K2CaPbCl6 (Fm-3m, cubic) was studied in PBEsol+D3(BJ), where its CBM effective mass equals 0.56 m₀.

BP (P6_3/mmc, hexagonal) (under biaxial strain of +1.5% in the (0001) plane) was studied in r²SCAN, where its CBM effective mass equals 0.47 m₀. Experiment gives unstrained BP (zincblende, F-43m) an electron mass of 0.67 m_e (300 K).

pyrochlore Bi2Sn2O7 (under biaxial strain of +1% in the (110) plane) was studied in DD-r²SCANH, where its calculated Eg^dir equals 4.606 eV.

Within rMS-RPBEl, SrCdCu2As2 (P-3m1, trigonal) is found to have an electronic DOS in a window of about ±0.2 eV centered on the Fermi energy of 0.125 states/eV per atom.

Within GGA-PBEsol, hexagonal Co3N (under biaxial strain of +0.8% in the (10-10) plane) is found to have a length of lattice vector c of 4.308 angstrom, a crystallographic density Dx of 8.515 g/cc, a nearest-neighbor distance averaged over all atoms of 1.848 angstrom, a smallest first-neighbour distance of nitrogen of 1.848 angstrom, a largest N–ligand distance in the first coordination shell of 1.856 angstrom and a perpendicular strain ε⊥ along the (10-10) normal of -0.751 %. Experimentally, unstrained Co3N (hexagonal close-packed) has a density of 7.92 g/cm³.

Within r²SCAN, MnFeCo3Ni2Pd (C2/m, monoclinic) is found to have an electronic DOS in a window of about ±0.4 eV centered on the Fermi energy of 0.649 states/eV per atom, a degree of spin polarisation around EF of -55.90 %, a maximum site-projected spin moment of 3.702 μ_B and an energy per atom referenced to the P-1 atomic arrangement of -1.491 meV per atom.

Lu2Ni8ZnAu (P-4m2) was studied in GGA-PBEsol, where its electronic DOS in a window of about ±0.4 eV centered on the Fermi energy equals 0.942 states/eV per atom.

Within HSE, Cs2CuTe2 (C2/m, monoclinic) (same cell size and shape as Cs2PdTe2) is found to have a calculated band gap of 0.00 eV.

Within r²SCAN-L, Sc6In2N (Fm-3m, cubic) (under biaxial strain of +3% in the (111) plane) is found to have an atomic volume of 21.1 Å3/atom.

Within GFN1-xTB (tight binding), ordered Ga0.375Al0.625P0.125As0.875 (Pm, monoclinic) (uniaxial strain ε = +1.6% along [001]) is found to have an atomic volume of 22.5 Å3/atom.

RbMg3CdP3 (Pmm2) (on the lattice of CsMg3CdP3) was studied in mBEEF, where its CBM effective mass equals 0.43 m₀.

UCdO4 (R-3m, rhombohedral) (ε_biax = +4.5% in the (0001) plane, all other strains zero) was studied in GGA-PBEsol, where its calculated band gap equals 1.87 eV.

RbK4CuSb2 (R-3m) was studied in GGA-PBEsol (remark: doubtful), where its one-third of the trace of the high-frequency dielectric tensor equals 6.784 and its polarization-averaged long-wavelength refractive index equals 2.605.

AgPd2Zn (P4/mmm, tetragonal) (starting from the P4/mmm structure) was studied in PET-MAD-S 1.6 (machine-learned potential), where its shear modulus (VRH average) equals 43.53 GPa, its Hill Young's modulus EH equals 116.9 GPa, its energy relative to the Fm-3m phase equals -50.39 meV per atom, its Poisson's ratio νH in the Hill approximation equals 0.343, its longitudinal sound velocity vl (polycrystalline) equals 4.136 km s⁻¹ and its shear sound speed (polycrystalline) equals 2.021 km s⁻¹.

MnCl2 (P4/nbm, tetragonal) was studied in r²SCAN, where its maximum site-projected spin moment equals 4.571 μ_B.

Cr2FeN (P6_3/mmc, hexagonal) was studied in r²SCAN, where its bulk modulus B equals 299 GPa.